crystal, case, functional, remark, result
Cl-covered HfN(100) surface with Hf/N termination (atomic Cl adlayer), slab cell with a surface area of 1.03 nm², harmonic free energies on optB88-vdW//rev-vdW-DF2, "not checked against measurements; rough, and ignores reactions", "equilibrium coverage (200 °C, under 10 Pa of Cl2) 9.7 per nm²; equilibrium coverage (300 °C, under 10 Pa of Cl2) 9.7 per nm²; equilibrium coverage (400 °C, under 10 Pa of Cl2) 9.7 per nm²"
aqueous cleavage of the Si-O bond of Si(OH)2-O in the ring Si(OH)2O(Si(OH)2O)3 (a cluster model of SiO2) by H3PO4, "3 additional explicit water molecules, 1 M etchant, associative mechanism", ωB97M-V/SMD//B3LYP-D4, this method missed its lab check, "Gibbs energy barrier at 25 °C (largest rise from the reactants or any minimum reached first) 63.9 kJ/mol; log10 of the Eyring rate per bond in s⁻¹ (25 °C, 1 mol/L of etchant) 1.6; log10 of the second-order Eyring rate constant per bond in L mol⁻¹ s⁻¹ (25 °C, dilute limit) 2.8"
Ti(CH2)(CH3)Cp2 adsorbed on Si-terminated TiSi(210) (axes b < c < a), -, r2SCAN+rVV10//rev-vdW-DF2, the same calculation in rev-vdW-DF2 missed its lab check, "formation energy (against Ti(s), CH4(g) and H2(g)) 11.48 eV"
InGaZnO4 (amorphous), "O atom (neighbours Ga at 1.84 Å (which has 3 O), Ga at 1.84 Å (4 O), In at 2.27 Å (5 O); 2.92 Å from the defect) at an O vacancy (charge +1; the missing O was bonded to 1 In, 2 Ga and 1 Zn; nearest metals Ga at 2.0 Å, In at 2.4 Å, Ga at 2.5 Å, Ga at 2.8 Å and Zn at 2.9 Å)", HSE06 on r2SCAN geometries, not checked against measurements; a learned potential made the glass; it may ionize in a larger cell; this form is never the stable one in HSE06, isotropic ¹⁷O hyperfine coupling -63.0 MHz; principal ¹⁷O hyperfine value (smallest in size) -52.4 MHz; principal ¹⁷O hyperfine value (middle in size) -53.2 MHz; principal ¹⁷O hyperfine value (largest in size) -83.4 MHz